Computed values

Task: estimate the RPBE on r2SCAN geometries result for Pd incorporated on the C sublattice in dimolybdenum carbide (Pbcn, #60) (remark: not checked against measurements).
Answer: dissolution energy of Pd with bulk Pd and diamond as reference states 5.43 eV

Task: estimate the r2SCAN+rVV10 result for the band of the Ga-O stretch of OH bonded to Ga (the lower in wavenumber of 2 such; one mode per cell) at the reacting site before the step O-H* + O-AlMe2* → (O)2AlMe* + CH4 (earlier: AlMe3 monomer binds at O-H and loses Me as CH4) on a-InGaZnO₄ with 6.9 surface OH sites per nm² (cell area 1.2 nm²) (remark: not checked against measurements; one small patch, and a learned potential made the glass; noisy force constants).
Answer: per-cell infrared absorption intensity for light polarized normal to the surface 8.1 km/mol

Task: estimate the r2SCAN+rVV10 result for a surface Ti atom (bonded to 5 N, and to Cl of the adsorbate; 0.1 Å above the adsorbate-free surface's top heavy atom; one of 2 alike) beside reacted SOCl2 (split into OS (on Ti) and 2 × Cl (on Ti)) on clean TiN(100) surface (at a coverage of 0.86/nm²) (remark: other products may be lower).
Answer: shortest Ti–N bond 2.12 Å, longest Ti–N bond 2.21 Å and bond length between surface Ti and adsorbate Cl 2.31 Å

Task: estimate the ωB97M-V/SMD//B3LYP-D4 result for the aqueous reaction NH2OH + H15FOSi10 (SMILES O[Si]1(F)[SiH]2[SiH2][SiH]3[SiH2][SiH]([SiH2]2)[SiH2][SiH]1[SiH2]3) → H18FNO2Si10 (SMILES NO[Si](O)(F)[SiH]1[SiH2][SiH]2[SiH2][SiH2][SiH2][SiH]([SiH2]2)[SiH2]1) (1 M undissociated species in pure water, implicit solvent only) (remark: checked against only a few measurements).
Answer: change in Gibbs energy on reaction at 25 °C -69.2 kJ mol⁻¹ and electronic energy difference ΔEel (products minus reactants) -108.9 kJ mol⁻¹

Task: estimate the PBEsol + non-self-consistent spin-orbit coupling on rescaled r2SCAN geometries result for a free-standing 1.38 nm thick (010) film of PdSi (Pnma) (8 atomic layers, 300 K, current along [001]) (remark: not checked against measurements).
Answer: Sharvin conductance per unit width with EF shifted by -0.2 eV 4.66 G₀/nm, Sharvin conductance per unit width with EF shifted by -0.1 eV 5.24 G₀/nm, Sharvin conductance per unit width with EF shifted by +0.1 eV 5.86 G₀/nm and Sharvin conductance per unit width with EF shifted by +0.2 eV 6.37 G₀/nm

Q: What does HSE06 ΔSCF on r2SCAN+rVV10 geometries give for an N atom (in C6H18N3Sn; bonded to 2 C and Sn; accepting an H bond from N) of the adsorbed product of the step N-H* + Sn(NMe2)4 → N-Sn(NMe2)3* + HNMe2 on (10-10)-oriented AlN whose outermost Al atoms each carry one NH₂ and whose outermost N atoms each carry one H (at a coverage of 1.08/nm²) (remark: its lab check passed, but had no case like this; the product may have lower forms)?
A: The N 1s BE (vs. E_vac of the adsorbate-free surface, one-point calibration to experiment) is 401.91 eV and the N 1s binding energy shift relative to the substrate peak is 0.97 eV.

Q: What does rev-vdW-DF2 give for the reaction Rh(C2H4)2(acac)* + O* → Rh(C2H4)2* + CH3C(O)2CHC(CH3)O* on Rh(211) precovered with 7.9 O per nm² (1.78 nm² cell, acac: acetylacetonate) (remark: this method missed its lab check on clean surfaces' barriers; the surface itself rearranges; the layer rearranges into a higher form than its reference, and a lower one may exist; the barrier may be too high, as the path starts above the reactants' lowest state; only an estimate, as no saddle converged)?
A: The barrier height from the separately adsorbed reactants is 2.93 eV.

Q: What does HSE06 on r2SCAN geometries give for ZnO (space group P63mc) doped with 1.2×10²¹ cm⁻³ As (2.78% of the Zn sublattice) (dopants neutral and periodically arranged, cell fixed at undoped r2SCAN, Wyckoff site symmetry m, no SOC) (remark: not checked against measurements; another form is close in energy, and other methods may prefer it)?
A: The Fermi level position above the conduction band edge of the undoped host in the rigid-band approximation (RBA) at the same electron count is 1.175 eV and the rigid-band density of states at the Fermi level of the undoped host at the same electron concentration is 1.9e+21 per eV per cm³.

Task: estimate the r2SCAN+rVV10 result for wurtzite AlN co-doped with Zn (16.7% of cation sites) and Zr (16.7% of cation sites) ((0001) epitaxial film, biaxial strain of -3%, alloy modelled by one Al₃₂Zn₈Zr₈N₄₈ SQS, spatially uniform P reversal passing through hexagonal BN-like layers) (remark: not checked against measurements).
Answer: polarization switching barrier 509.5 meV per formula unit, energy of the switched state referenced to the as-built state, dopants staying on the same sites -7.5 meV per formula unit and switched charge density along c divided by two (Ps) 135.9 μC cm⁻²

Q: What does r2SCAN give for an In atom (bonded to 6 O and 1 H; to 6 O without the defect; 1.91 Å from the defect) at an O vacancy with one H 2.3 Å away (charge -1; as H on metal; the missing O was bonded to 1 In and 2 Zn; the metals nearest to the vacant site are Zn at 1.5 Å, Zn at 1.6 Å, In at 1.8 Å, In at 3.0 Å and In at 3.7 Å) in non-crystalline In-Zn oxide of metal composition In:Zn = 5:1 (remark: not checked against measurements; a learned potential made the glass; it may ionize in a larger cell; metals trap two of the electrons, and in HSE06 such forms are almost never as stable as charge +1; without the cell's charged background, about 0.2 eV higher per unit of positive charge; with the core hole its sign may differ)?
A: The initial-state In 1s binding energy relative to the average for indium in the defect-free film is 0.01 eV and the In 1s binding energy shift without final-state effects, relative to the same atom in the absence of the defect is -0.16 eV.

Q: What does PBEsol on HSE06 geometries give for S on P's site next to a vacancy of Ga in zinc-blende GaP (F-43m) (charge -1, spin 1/2, about Cs symmetry, nucleus: P with 3 Ga at 2.33 to 2.37 Å, with the most spin, mean of 2 alike) (remark: the isotropic part lacks core polarization; in a test radical the isotropic part was over 25% off the all-electron value)?
A: The isotropic component of the phosphorus-31 hyperfine tensor is 381 MHz and the dipolar ³¹P hyperfine coupling T (A∥ = A_iso + 2T) is 88.7 MHz.

Q: What does optB86b-vdW on r2SCAN geometries give for Ge migration by the vacancy mechanism in RuSi (Pm-3m) (on Ru's site, paired with a vacancy of Ru, rich limits set by the pure elements or spontaneous vacancies, ignoring other compounds) (remark: the same calculation in r2SCAN missed its lab check; may not be converged with the cell's size; an upper bound; diffusion in real samples may be far faster)?
A: The activation energy of diffusion with equilibrium vacancies, Ru-rich is 3.90 eV and the activation energy of diffusion with equilibrium vacancies, Si-rich is 3.30 eV.

Task: estimate the r2SCAN+rVV10//rev-vdW-DF2 result for the ZrF–F bond-breaking step ZrF₂* → ZrF* + F* on Al-terminated D023-ZrAl₃(110) (remark: the same calculation in rev-vdW-DF2 missed its lab check; the saddle has no imaginary mode on a rigid slab).
Answer: Ea from the adsorbed reactant 1.05 eV

Task: estimate the ωB97M-V//r2SCAN+rVV10 result for the reaction Zr* + 4 F* + 3 H(Me2amd)(g) → Zr vacancy + ZrF(Me2amd)3(g) + 3 HF(g) (Me2amd = N,N'-dimethylacetamidinate) at a top Zr atom (originally bonded to 6 F; already out on the surface, 6.4 Å from its lattice site) on F-terminated m-ZrO₂(-111) (18.0 F nm⁻²) (restructured surface, 1.33 nm² supercell) (remark: r2SCAN+rVV10 missed its lab check on which materials etch; the surface has many rebuilt forms, and lower ones may exist; the surface is metastable, as it has a lower form).
Answer: overall reaction energy, normalised to the number of atoms removed 3.83 eV

Task: estimate the r2SCAN result for an Y–Cu defect pair (Y_Hf–Cuᵢ) in monoclinic hafnium oxide (most stable geometry for each charge state) (remark: the supercell may bias an open shell's anisotropy; not checked against measurements).
Answer: ∂E^f/∂ε_biax, (001) plane, tensile ε > 0, q = +1, EF = VBM -246 meV/% and slope of defect formation energy vs. tensile strain, uniaxial stress along [100], charge +1, Fermi level at the valence band edge -113 meV/%

Task: estimate the HSE06 result for a Ga vacancy near the interface of pseudomorphic Al0.25Ga0.75N on GaN(0001) (6.1 Å into the Al0.25Ga0.75N from interface 2, the N face, (000-1), of GaN against Al0.25Ga0.75N, at a site bonded to 4 N) (remark: one site in one model; the defect moves or rebonds away from this site).
Answer: total spin magnetic moment (q = +4) 1 Bohr magnetons, nearest N–N spacing across the vacancy for q = +4 1.26 Å and maximum Hirshfeld spin moment on a single atom (N), charge state +4 0.75 Bohr magnetons

Q: What does LAK ΔSCF on r2SCAN geometries give for an In atom (with a share of the trapped electrons; neighbours O at 2.16, 2.18, 2.18 and 2.21 Å; nearest metal In at 2.83 Å; 2.98 Å from the defect) at interstitial H (charge -1; as a hydroxyl; nearest metals In at 2.8 Å, In at 2.9 Å, Ga at 2.9 Å, In at 3.0 Å and In at 3.1 Å) in non-crystalline In-Ga oxide of metal composition In:Ga = 2:1 (remark: not checked against measurements; a learned potential made the glass; metals trap two of the electrons, and in HSE06 such forms are almost never as stable as charge +1; includes a lasting rearrangement of the glass; without the cell's charged background, about 0.2 eV higher per unit of positive charge)?
A: The In 3d binding energy relative to the average for indium in the defect-free film is -0.19 eV.

Q: What does RPBE on r2SCAN geometries give for La incorporated on the Hf sublattice in hafnium nitride (Fm-3m, #225) (Δμi ≤ 0 and vacancy E_f ≥ 0 as the only bounds on the rich limits, no limits from other compounds) (remark: not checked against measurements)?
A: The solution energy of La under Hf-rich conditions, relative to bulk La is 1.37 eV and the solution energy of La under N-rich conditions, relative to bulk La is 0.60 eV.

Q: What does rev-vdW-DF2 give for the band of the torsion of OH bonded to Si (mixed with the Si-O stretch of OH bonded to Hf and Si; one mode per cell) at the reacting site after the step O-Hf(OMe)3* → O-HfH(OMe)2* + H2C=O (earlier: Hf(OMe)4 monomer binds at O-H and loses OMe as MeOH) on (101)-oriented alpha-cristobalite SiO₂ with 4.9 Q3 Si-OH surface sites per nm² (cell area 1.6 nm²) (remark: not checked against measurements; the product may have lower forms)?
A: The per-cell infrared absorption intensity for light polarized normal to the surface is 1.3 km/mol.

Task: estimate the PBEsol (partly with r2SCAN force constants) + T-matrix and Boltzmann transport result for Zn incorporated on the Si sublattice in 4H-silicon carbide (P6₃mc, #186) (4H structure, h site of the Si sublattice, defect charge -1, 1 unpaired e⁻, scattering by free carriers omitted, mean over directions) (remark: the same calculation in r2SCAN missed its lab check on dopants that give free carriers; the defect's scattering is probably a little low; leaves out scattering by the defect's spin or reorientation; rough, as its electronic state depends on the k-points; sensitive to a small gap between the defect's levels).
Answer: phononic thermal conductivity at 300 K with 1 × 10¹⁷ defects per cubic centimeter 422 W m⁻¹ K⁻¹, 300 K lattice thermal conductivity at a defect density of 1E18 cm-3 399 W m⁻¹ K⁻¹, lattice thermal conductivity at 300 K for a defect concentration of 1 × 10¹⁹ cm⁻³ 311 W m⁻¹ K⁻¹ and lattice contribution to the thermal conductivity at 300 K with 1 × 10²⁰ defects per cm³ 168 W m⁻¹ K⁻¹

Task: estimate the r2SCAN molecular dynamics result for the recoil ejection of O from the surface of bare bixbyite Y2O3(111) (θ = 25° from the outward normal, φ random over open azimuths, highest atom O with 3 O-Y surface bonds, 1.94 nm² cell, T = 0 K) (remark: not checked against measurements; a weaker kick sends it skimming sideways, and might free it in the end).
Answer: minimum recoil kinetic energy needed to escape the surface 12.2 eV and recoil-threshold to frozen-atom-removal energy ratio 1.28

Q: What does HSE06 at r2SCAN's lattice give for N on O's site next to Zn on In's site in bixbyite In2O3 (Ia-3) (charge +4, C1 symmetry, local vibrational mode: the highest of 4 found about its light atoms) (remark: its lab check passed, but had no case like this; the defect has a further local mode, which wasn't calculated)?
A: The harmonic frequency is 1469 1/cm.

Q: What does optB88-vdW//rev-vdW-DF2 give for the reaction PtCl2(CO)2* → PtCl2(CO)* + CO* on Si-terminated PtSi(011) (axes b < a < c) precovered with 5.7 Cl per nm² (surface cell area 1.58 nm²) (remark: the same calculation in rev-vdW-DF2 missed its lab check on clean surfaces' barriers; the saddle has no imaginary mode on a rigid slab; the surface itself rearranges; the layer rearranges into a higher form than its reference, and a lower one may exist; it binds differently on the clean surface; the clean surface's value is doubtful)?
A: The transition-state energy relative to that on the clean surface, both referenced to the gas phase is 2.27 eV.

Task: estimate the r2SCAN result for an interface-near V_Ge in pseudomorphically strained Ge on Si(001) (0.7 Å into the Ge from interface 1, at a site bonded to 2 Ge + 2 Si) (remark: one site in one model; the same calculation in HSE06 missed its lab check).
Answer: Hubbard U of the defect level, U_eff, with q = -1 as the middle charge state 0.21 eV

Q: What does rev-vdW-DF2 give for MoCl₅/N(CH₃)₂-covered tetragonal MoSi₂(112) (Si-terminated, 3.2 N(CH₃)₂/nm²) (surface cell area 1.24 nm²)?
A: The shortest Mo-Si distance (adsorbate Mo, surface Si) is 2.72 Å, the shortest Cl-Si distance (adsorbate Cl, surface Si) is 2.25 Å and the longest Mo–Cl bond in the adsorbed species is 2.50 Å.

Q: What does r2SCAN give for an N vacancy with added H and F near the interface of Si3N4 on the polar faces of GaN (1.4 Å inside GaN from interface 1, Si₃N₄/GaN on the (0001) Ga face) (remark: one site in one model; not checked against measurements)?
A: The energy to remove the bound H and F as free atoms at constant charge +3 is 9.81 eV, the energy to remove the bound H and F as free atoms at constant charge +2 is 8.01 eV, the energy to remove the bound H and F as free atoms at constant charge +1 is 6.72 eV, the binding energy (positive if bound) relative to a free H atom and a free F atom (Fermi level at the VBM of GaN) is 9.61 eV, the binding energy (positive if bound) relative to a free H atom and a free F atom (Fermi level at mid-gap of GaN) is 7.24 eV and the binding energy (positive if bound) relative to a free H atom and a free F atom (Fermi level at the CBM of GaN) is 6.72 eV.

Q: What does r2SCAN with semicore states give for an O atom (bonded to 1 In and 3 Zn at 2.02 to 2.30 Å) in amorphous In-Zn oxide (In:Zn = 1:5) (defect-free, quenched sample 3) (remark: such values missed their lab check; a learned potential made the glass; the sign means little, as η is near 1)?
A: The C_Q (e²qQ/h) of ¹⁷O is -2.42 MHz.

Task: estimate the r2SCAN+rVV10 result for an individual Ti adatom at the Os(0001) B-step with triangular microfacets.
Answer: first-neighbour Os distance at the step foot 2.45 Å, AIM atomic charge at the step's foot 1.29 e and Hirshfeld local magnetic moment magnitude at the bottom of the step 0.00 Bohr magnetons

Q: What does HSE06 give for H_i defect in amorphous In-Hf oxide, cation ratio In:Hf = 5:1 (18 sites able to capture electrons sampled, EF − E_CBM = 0) (remark: a learned potential made the glass; not checked against measurements)?
A: The percentage of sites with q = +1 as the lowest-energy charge state is 100 %.

Q: What does RPBE//r2SCAN+rVV10 give for the ligand transfer F* + MoO2Cl2 → Cl* + MoO2FCl, which hands Cl to a top Zn atom (originally bonded to 4 F and 1 O) on fluorinated wurtzite ZnO (10-10) surface with an F coverage of 11.9 nm⁻² (1.34 nm² surface cell) (remark: not checked against measurements; other bonds change too; the surface is metastable, as it has a lower form)?
A: The pre-reaction adsorption energy, negative for a bound state is 0.36 eV, the energy of the separated products relative to the separated reactants is -0.40 eV and the reaction energy before product desorption, relative to the separated reactants is 0.83 eV.

Task: estimate the LAK on r2SCAN geometries result for a Zn atom (bonded to 5 O; 3.01 Å from the defect) at an O vacancy holding one H (charge -1; as H on metal; the missing O was bonded to 3 In and 2 Zn; nearest metals In at 1.8 Å, Zn at 2.1 Å, In at 2.3 Å, In at 2.8 Å and Zn at 2.9 Å) in non-crystalline In-Zn oxide of metal composition In:Zn = 1:2 (remark: such values missed their lab check; a learned potential made the glass; it may ionize in a larger cell; metals trap two of the electrons, and in HSE06 such forms are almost never as stable as charge +1).
Answer: electric quadrupole interaction constant C_Q(⁶⁷Zn) -9.5 MHz

Q: What does transition-state theory on r2SCAN on r2SCAN+rVV10 geometries give for one H2O molecule in amorphous-phase Nb₂O₅ (remark: not checked against measurements; a learned potential made the glass; may hold only below about 10^-8 Pa; for the intact gas, which may also react with the glass; uncertain by an order of magnitude or more; a real film may be far more permeable; in some cells one of the path's saddles is unconfirmed, so the barrier may be too low, or a lower path may be missing, or what the saddle joins is unconfirmed, or the barrier is only a lower bound for its path, or the energy may include a settling of the glass)?
A: The log10 permeability in mol/(m s Pa) at 25 °C (dilute-gas limit, median of 5 cells) is -22.7.